Computed values

[SCAN+rVV10] tetragonal La7Bi2SbN2 (I4/mmm, tetragonal), neutral point defect O_i, 24-atom cell, chemical potentials of the pure elements (remark: doubtful: it includes the strain energy of another functional's geometry): E_form = -4.5 eV
[PET-OMat-S (machine-learned potential)] tetragonal La3CuN3 (P4/mmm, tetragonal), neutral point defect v_La (6-fold site), 28-atom cell, chemical potentials of the pure elements: E_form = 4.1 eV
[PET-OMat-S (machine-learned potential)] tetragonal Co2Ni3Cu2 (I4mm, tetragonal), neutral point defect Ni_Cu (next to 8 Cu and 4 Ni), 35-atom cell, chemical potentials of the pure elements: E_form = 0.0 eV
[r2SCAN+rVV10] ordered Zr0.25Ti0.75Se2, neutral point defect v_Ti in a sheet, 36-atom cell, chemical potentials of the pure elements (remark: doubtful: it includes the strain energy of another functional's geometry): E_form = 6.5 eV
[DFT (LDA)] monoclinic YScTa2O8 (P2, monoclinic), neutral point defect H_i, 24-atom cell, chemical potentials of the pure elements (remark: doubtful: it includes the strain energy of another functional's geometry): E_form = 1.4 eV
[DFT-PBEsol] Ga3As2Sb (R3), neutral Ga-on-As antisite (site 1 of 2), 24-atom cell, from the pure elements: E_form = 1.7 eV
[r2SCAN+D3(BJ)-ATM] ScHCl (R-3m), neutral Cl interstitial, 24-atom cell, from the pure elements (remark: doubtful: it includes the strain energy of another functional's geometry): E_form = 1.4 eV
[hybrid DFT (HSE06)] monoclinic Mg4SnSiO8 (C2/m, monoclinic), neutral point defect Si_i, 28-atom cell, chemical potentials of the pure elements: E_form = 4.5 eV
[rVV10] monoclinic HfPt4S4Se6 (C2/m, monoclinic), neutral point defect v_Se (site 3 of 3), 30-atom cell, chemical potentials of the pure elements: E_form = 1.8 eV
[r2SCAN+rVV10] trigonal Sn4PtSe10 (P-3m1, trigonal), neutral point defect Se_i, 45-atom cell, chemical potentials of the pure elements (remark: doubtful: the cells may differ in a second way, such as a distortion that only some of them made, so their differences needn't come from the stated change): E_form = 1.4 eV
[DFT (r2SCAN)] Ta2NbW3 (Cmmm), neutral Ta-on-Nb antisite, 36-atom cell, from the pure elements: E_form = -0.1 eV
[DFT-PBEsol] monoclinic ordered In0.375Ga0.625N (Cm, monoclinic), neutral point defect v_Ga (site 3 of 3), 32-atom cell, chemical potentials of the pure elements: E_form = 7.5 eV
[DFT (r2SCAN)] tetragonal Mg3ZrPd4 (P4/mmm, tetragonal), neutral point defect Zr_Pd (8-fold site), 32-atom cell, chemical potentials of the pure elements: E_form = 2.9 eV
[DFT (r2SCAN)] rhombohedral La8SnBi3Te4 (R-3m, rhombohedral), neutral point defect v_La (next to 3 Bi and 3 Te), 32-atom cell, chemical potentials of the pure elements: E_form = 2.8 eV
[hybrid DFT (HSE06)] orthorhombic Mg3ZrAu2 (Pmc21, orthorhombic), neutral point defect Au_Mg (next to 5 Au, 4 Mg and 4 Zr), 24-atom cell, chemical potentials of the pure elements (remark: doubtful: it includes the strain energy of another functional's geometry): E_form = -0.3 eV
[vdW-DF2] tetragonal TlCdF2Cl (P4mm, tetragonal), neutral point defect v_Cd, 30-atom cell, chemical potentials of the pure elements (remark: doubtful: it includes the strain energy of another functional's geometry): E_form = 4.4 eV
[r2SCAN+SOC] Y6ScGaN8 (P2/m), neutral N interstitial, 32-atom cell, from the pure elements: E_form = 1.7 eV
[SevenNet-0 (machine-learned potential)] monoclinic InGa4NAs4 (Cm, monoclinic), neutral point defect In_Ga (site 1 of 4), 30-atom cell, chemical potentials of the pure elements: E_form = 0.5 eV
[MACE-MPA-0 (machine-learned potential)] TiRhCoIn (I-4m2), neutral Rh-on-Ti antisite, 32-atom cell, from the pure elements: E_form = 1.6 eV
[mBEEF] La3Rh2In3 (P-1), neutral La vacancy (14-fold site), 32-atom cell, from the pure elements (remark: doubtful: it includes the strain energy of another functional's geometry): E_form = 2.7 eV
[DFT-PBEsol] cubic Ba2MgSbO6 (Fm-3m, cubic), neutral point defect O_i, 30-atom cell, chemical potentials of the pure elements: E_form = 1.3 eV
[hybrid DFT (HSE06)] tetragonal Y2IrGa (P4/mmm, tetragonal), neutral point defect v_Y, 32-atom cell, chemical potentials of the pure elements (remark: doubtful: it includes the strain energy of another functional's geometry): E_form = 2.5 eV
[DFT (r2SCAN)] trigonal Hf5ZrC4N2 (P3m1, trigonal), neutral point defect C_N (site 1 of 2), 48-atom cell, chemical potentials of the pure elements: E_form = 1.7 eV
[DFT (r2SCAN)] monoclinic ordered NbAs0.25P0.75 (Pc, monoclinic), neutral point defect As_P (site 1 of 3), 32-atom cell, chemical potentials of the pure elements: E_form = 0.7 eV